1. YNi2Sb2 (P4/nmm), (100) surface, 8.7 Å film: r2SCAN surface energy γ 0.78 J/m²